Simulation summary

L10 FeNi(101) surface, film 10.3 angstroms in thickness | DFT-PBEsol | density of states within about 0.2 eV of the Fermi level: 0.903 states/eV per atom | spin polarisation near the Fermi level: -61.40 % | largest spin moment on one atom: 2.818 μB
Ga5AlP2As4 [Pm] | MACE-MPA-0+D3(BJ) (machine-learned potential) | shear modulus (Hill average): 39.27 GPa | Young's modulus (Hill average): 101.5 GPa | Poisson's ratio (Hill average): 0.292 | Vickers hardness (empirical estimate): 5.930 GPa
WMoTe4 [C2/m], sheet, 2 layers | HSE06@PBE | computed band gap: 1.4 eV
ScBiSb2Te6, neutral Te vacancy (site 4 of 6) in a sheet, 20-atom cell, from the pure elements | DFT-PBE (remark: doubtful: it includes the strain energy of another functional's geometry) | formation energy: 1.7 eV